DFT results

Compound	System	Functional	Sn–O(leaving group) distance [angstrom]	Internuclear separation R(Sn–F) of the new bond [angstrom]	Angle between the newly bound group and the leaving group at the reaction center [deg]
the intermediate in the aqueous cleavage of the Sn-O bond of Sn(OH)3-OIn(OH)2(H2O) (a cluster model of an oxide of In, Ga, Zn or Sn, such as IGZO or ITO) by F⁻	3 further explicit waters, etchant at 1 mol/L, a path on which the metal first binds the new group; at this point: with the bond whole and a new group other than water on the metal	B3LYP-D4/C-PCM	2.128	2.030	175